Q: What does r²SCAN give for La₂Zr₂O₅Se₂(001) (space group I4/mmm, #139)?
A: The specific surface energy is 0.26 J m⁻².

Q: What does r2SCAN+U give for NaCrSi₂O₆(11-1) (space group C2/c, #15)?
A: The specific surface energy is 1.30 J m⁻².

Q: What does r²SCAN give for Y₂BC₂(105) (space group I4/mmm, #139)?
A: The specific surface energy is 1.71 J m⁻².

Task: estimate the r2SCAN+rVV10 result for the (110) surface of Na2HgS2 (space group Pbca) (remark: may be polar).
Answer: specific surface energy 0.47 J m⁻²

Q: What does r²SCAN give for CeMg2Si2-type BaPd₂As₂(001)?
A: The specific surface energy is 0.62 J m⁻².

Q: What does r²SCAN give for Mg₂ZnTe₃(310) (space group Cmc2₁, #36)?
A: The specific surface energy is 0.32 J m⁻².

Task: estimate the r²SCAN result for LaCu₄Al(100) (space group Cmmm, #65).
Answer: specific surface energy 1.40 J m⁻²

Q: What does r²SCAN give for the (0001) surface of LiFe6Ge4 (space group R-3m)?
A: The specific surface energy is 1.36 J m⁻².